[LDA] HfTeSe, sheet (remark: doubtful: it includes the strain energy of another functional's geometry): E_mix (reference: HfSe2 and HfTe2 sheets of the same type) = 7.993 meV/atom